First-principles data

With r2SCAN+SOC, we obtain for Si substituting for Ga in CaRh2GaGe in I4mm (1 in 5) (remark: doubtful: it includes the strain energy of another functional's geometry) a substitutional energy of -0.71 eV.
Calculations on Nb(Sc) in tetragonal CaPt2ScTi in I-4m2, no. 119 (substitution level 1/5) with PBEsol yield a substitutional energy of 1.21 eV.
With r2SCAN+D3(BJ), we obtain for As(Te) (site 4 of 4) in trigonal HfS2SnTe2 in P3m1, no. 156 (substitution level 1/12) a substitutional energy of 0.78 eV.
With MACE-MPA-0 (machine-learned potential), we obtain for Na(Sn) in tetragonal O4Sn2Ti in P42/mbc, no. 135 (substitution level 1/8) a substitutional energy of -0.87 eV.
Calculations on Pt substituting for Cu in stannite Cu2HgGeS4 in I-42m (1 in 8) with r²SCAN yield a substitutional energy of 1.75 eV.
Calculations on In(Pd) (site 3 of 3) in monoclinic Pd5Sn in C2/m, no. 12 (substitution level 1/30) with MACE-MPA-0 (machine-learned potential) yield a substitutional energy of -0.60 eV.
Calculations on Lu(La) in tetragonal Al2Ga2La in I4/mmm, no. 139 (substitution level 1/9) with r2SCAN+SOC yield a substitutional energy of 1.27 eV.
Calculations on Cd substituting for Ag (site 3 of 3) in Ag3Cu in P4/nmm (1 in 24) with optPBE-vdW (remark: doubtful: it includes the strain energy of another functional's geometry) yield a substitutional energy of -0.15 eV.
Calculations on Na(Zn) in zinc-blende TeZn (substitution level 1/16) with MACE-MPA-0 (machine-learned potential) yield a substitutional energy of -0.14 eV.
Calculations on Mo(Pd) in L12 Pd3V (substitution level 1/24) with PBEsol yield a substitutional energy of 0.74 eV.
With HSE06, we obtain for W(Nb) (site 1 of 5) in tetragonal MoNb14Rh in P4/mmm, no. 123 (substitution level 1/28) a substitutional energy of -0.03 eV.
With r2SCAN+D3(BJ), we obtain for Hf(Ti) in orthorhombic GeO8TiZr2 in C222, no. 21 (substitution level 1/4) (remark: doubtful: it includes the strain energy of another functional's geometry) a substitutional energy of -1.36 eV.
With MS-PBEl, we obtain for Pb(Bi) in hexagonal AgBiYb in P63mc, no. 186 (substitution level 1/12) (remark: doubtful: it includes the strain energy of another functional's geometry) a substitutional energy of 0.41 eV.
With MACE-MPA-0 (machine-learned potential), we obtain for Zr substituting for Sr in Sr2CaInN in P4/mmm (1 in 16) a substitutional energy of -1.49 eV.
With r2SCAN+rVV10, we obtain for Ag(Cd) (site 1 of 2) in monoclinic CdMg2O4Zn in Pm, no. 6 (substitution level 1/4) (remark: doubtful: it includes the strain energy of another functional's geometry) a substitutional energy of 3.05 eV.
Calculations on P(Se) in rhombohedral CrCsSe2 in R-3m, no. 166 (substitution level 1/14) with HSE06 (remark: doubtful: it includes the strain energy of another functional's geometry) yield a substitutional energy of 2.18 eV.
With HSE06, we obtain for Ag(Pd) (11-fold site) in tetragonal AsPd5V in P4/mmm, no. 123 (substitution level 1/20) a substitutional energy of 1.12 eV.
With PBEsol, we obtain for Ir(Co) in orthorhombic Al6CoRh2Ru3 in Cmmm, no. 65 (substitution level 1/4) (remark: doubtful: it relaxed to a cell whose proportions differ from the given one's by over 8%) a substitutional energy of -0.89 eV.
Calculations on Pt(Pd) (4-fold site) in trigonal Pd2Si in P31m, no. 157 (substitution level 1/18) with MS0 (remark: doubtful: it includes the strain energy of another functional's geometry) yield a substitutional energy of -0.05 eV.
With PBEsol, we obtain for Ga(Al) in cubic AlBa2O6W in Fm-3m, no. 225 (substitution level 1/4) a substitutional energy of 2.97 eV.
With HSE06, we obtain for Au(Pt) in trigonal In3Pt2 in P-3m1, no. 164 (substitution level 1/18) a substitutional energy of 1.10 eV.
Calculations on Sr(K) in tetragonal KLi2NaS2 in P4mm, no. 99 (substitution level 1/4) with LDA (remark: doubtful: it includes the strain energy of another functional's geometry) yield a substitutional energy of 0.51 eV.
Calculations on Mg(In) in tetragonal Hf2InNb2 in I4/mmm, no. 139 (substitution level 1/5) with HSE06 yield a substitutional energy of 0.69 eV.
Calculations on P(S) in tetragonal Cu2S4SnZn in I-4, no. 82 (substitution level 1/16) with PET-MAD-S 1.6 (machine-learned potential) yield a substitutional energy of 1.22 eV.
Calculations on Y(La) in rhombohedral I2La2Sn in R-3m, no. 166 (substitution level 1/14) with HSE06+D3(BJ) yield a substitutional energy of 0.20 eV.
Calculations on As(Te) (site 1 of 2) in monoclinic Ag2Ga2STe3 in C2, no. 5 (substitution level 1/12) with LDA (remark: doubtful: it includes the strain energy of another functional's geometry) yield a substitutional energy of 0.92 eV.
With PBEsol, we obtain for Sn(Ta) in cubic FeRhTaZn in F-43m, no. 216 (substitution level 1/8) a substitutional energy of 0.83 eV.
Calculations on Ir(Ti) in hexagonal Se4Ti3 in P63/m, no. 176 (substitution level 1/12) with PET-OMat-S (machine-learned potential) yield a substitutional energy of 2.99 eV.
Calculations on As(Ge) (site 1 of 4) in tetragonal Ge7Si5Sn2 in I-4m2, no. 119 (substitution level 1/14) with HSE06 (remark: doubtful: it includes the strain energy of another functional's geometry) yield a substitutional energy of 0.62 eV.
With r2SCAN+rVV10, we obtain for As(S) in rhombohedral CuHfNS in R-3m, no. 166 (substitution level 1/8) a substitutional energy of 1.93 eV.
Calculations on Zr(W) (site 2 of 2) in triclinic C4HfW3 in P-1, no. 2 (substitution level 1/12) with r²SCAN yield a substitutional energy of -3.07 eV.
With MACE-MPA-0 (machine-learned potential), we obtain for Cu substituting for Mg in MgCdS2 in P-4m2 (1 in 8) a substitutional energy of 2.63 eV.